Crystal  Case  Functional  Remark  Result
single magnesium adatom at a close-packed step of V(110)  -  transition-state theory on r²SCAN+rVV10 with PBEsol's prefactor  this method missed its lab check on barriers; the search for paths was incomplete; a saddle lies slightly off the traced path; only a scale, as the barrier is under 3 kT  step-edge diffusion hop rate per path along the lower side of the step at 400 °C 1.3e+11 s⁻¹
fluorine substituting for oxygen in amorphous indium gallium zinc oxide (In:Ga:Zn = 3:1:2)  at the oxygen site bound to zinc at 1.96 and 2.05 Å and to indium at 2.11 and 2.31 Å prior to defect formation  DFT-HSE06  a learned potential made the glass; not checked against measurements; one site in one model  Fermi level, counted upwards from the conduction band minimum, at which the ion takes two electrons and parts into a neutral O vacancy and a distant ion (charge +1) 0.97 eV
gaseous Ta(NMe2)2  name: bis(dimethylamido)tantalum  binary-encounter-Bethe (BEB) theory on G0W0 levels//ωB97X-D3(BJ)  not checked against measurements  total EI cross section (8 eV) 1.61 Å²; total EI cross section (10 eV) 3.32 Å²; total EI cross section (12 eV) 5.04 Å²; total EI cross section (15 eV) 7.75 Å²; total EI cross section (20 eV) 12.9 Å²; total EI cross section (30 eV) 19.6 Å²
hydroxylated α-Al<sub>2</sub>O<sub>3</sub>(0001) (15.3 bridging OH/nm²)  band of the O-H stretch of hydrogen-bonded OH bonded to two Al (the lower in wavenumber of 2 such; one mode per cell) at the reacting site after the step O-H* + (O)2MoF4* → (O)3MoF3* + HF (earlier: MoF6 binds at O-H and loses F as HF, then the grafted group loses F as HF to another O-H), A<sub>cell</sub> = 1.4 nm²  r²SCAN+rVV10  the product may have lower forms  average length of the stretching bonds 0.972 Å; Cartesian interatomic force constant along the bond 43.6 eV/Å²; H-bond contact distance between H and F 1.72 Å
product-side complex of the gas-phase protolysis WCl<sub>6</sub> + (CH<sub>3</sub>)<sub>3</sub>CNH<sub>2</sub> = W((CH<sub>3</sub>)<sub>3</sub>CNH)Cl<sub>5</sub> + HCl  2S+1 = 1  ωB97M-V//ωB97X-D3(BJ)  not checked against measurements  298 K enthalpy referenced to the isolated reactants 39.2 kJ mol⁻¹
Ru(0001), with a quarter layer of O in hcp hollows (2×2)  W atom (bonded to 5 Cl, and to O of the surface) of intact adsorbed WCl5, coverage 0.99 per nm²  RPBE ΔSCF on r²SCAN+rVV10 geometries  its lab check passed, but had no case like this; its calibration, in a metal, may not carry over; about the mean of a spin-split line; less sure for a transition metal in a compound  W 4f7/2 core-level binding energy relative to E<sub>F</sub> (calibrated against one experimental peak) 32.31 eV
transfer of one hydrogen atom from SiHCl<sub>3</sub>* to the surface, leaving SiCl<sub>3</sub>*, on Co/Si-terminated CoSi(100) at an initial coverage of 20.5 Co* per nm²  lateral cell area: 1.17 nm²  rev-vdW-DF2  this method missed its lab check on clean surfaces' barriers; the path may rise further; only an estimate, as no saddle converged; further bonds break past the saddle  apparent activation barrier, referenced to the gas-phase reactant -0.36 eV
zinc-blende InP  P<sub>In</sub>-Mg<sub>In</sub> pair, charge -1, C1 symmetry, local vibrational mode: the 9th highest of 14 found about its light atoms, mostly of atoms other than the defect's P and Mg, in a phonon gap  DFT-r2SCAN  further local modes may be missing  modal kinetic energy fraction (one P at 2.23 Å from the defect P) 0.40; modal kinetic energy fraction (one P at 2.26 Å from the defect P) 0.29; modal kinetic energy fraction (one P at 2.28 Å from the defect P) 0.05; kinetic energy distribution (KED) fraction for the P atom in the defect 0.05